chalcopyrite AgAlSe2 | r2SCANh | formation energy from the elements -0.79 eV per atom
SrHf(BO3)2 (No. 148) | r2SCAN meta-GGA | formation energy from the elements -3.20 eV per atom
Ag3NSeO3 (No. 161) | HSE06 hybrid DFT | formation energy from the elements -0.03 eV per atom
Ca2BeN2 (No. 14) | r2SCAN meta-GGA | formation energy from the elements -1.07 eV per atom
MgPd6Tl (No. 107) | r2SCAN meta-GGA | formation energy from the elements -0.35 eV per atom
TmAgTe2 (No. 164) | HSE06 hybrid DFT | formation energy from the elements -1.07 eV per atom
perovskite LuNiO3 (No. 62) | r2SCAN meta-GGA | formation energy from the elements -2.50 eV per atom
BaZnSbH (No. 129) | r2SCAN+rVV10 | formation energy from the elements -0.70 eV per atom
Ag2CuSbSe4 (I-42m) | r2SCAN meta-GGA | formation energy from the elements -0.16 eV per atom
Fe3Pd8 (No. 139) | r2SCAN meta-GGA | formation energy from the elements -0.14 eV per atom
SmAuGa (No. 62) | r2SCAN meta-GGA | formation energy from the elements -0.89 eV per atom
ZnAlON (No. 29) | HSE06+D3 | formation energy from the elements -1.61 eV per atom
Li2PdIn (No. 216) | r2SCAN meta-GGA | formation energy from the elements -0.52 eV per atom
Mg2GaSbO6 (No. 146) | r2SCAN meta-GGA | formation energy from the elements -2.29 eV per atom
SrPd6Sn4 (No. 187) | r2SCAN+rVV10 | formation energy from the elements -0.64 eV per atom
Ho6PuO12 (R-3) | r2SCAN meta-GGA | formation energy from the elements -3.74 eV per atom
Ti2V2C3 (No. 166) | r2SCAN meta-GGA | formation energy from the elements -0.80 eV per atom
AgZn2InS4 (I-42m) | r2SCAN meta-GGA | formation energy from the elements -0.76 eV per atom
Mg2Ni3Sn2 (R3m) | DFT (PBEsol) | formation energy from the elements -0.32 eV per atom
Na5GaGe2 (P21/m) | r2SCAN meta-GGA | formation energy from the elements -0.20 eV per atom
MnPd4Au4 (No. 139) | r2SCAN meta-GGA | formation energy from the elements -0.24 eV per atom
La2S3 (No. 11) | r2SCAN meta-GGA | formation energy from the elements -2.48 eV per atom; vs experiment: La2S3 (phase not stated): formation enthalpy -2.446 eV/atom (298 K, solution calorimetry)
Ca8Mg (No. 139) | r2SCAN meta-GGA | formation energy from the elements 0.00 eV per atom
Cs3Tl7Bi4 (No. 12) | r2SCAN+rVV10 | formation energy from the elements -0.26 eV per atom